| crystal | functional | length of the first reactant's niobium–hydrogen bond undergoing reaction [Å] | Mayer bond order of the reacting Nb-H bond in the first reactant | Hirshfeld partial charge on the Nb atom of the first reactant [e] |
|---|---|---|---|---|
| gas-phase abstraction NbH3Cp2 + O → NbH2Cp2 + OH | ωB97X-D3(BJ) | 1.74 | 0.85 | 0.41 |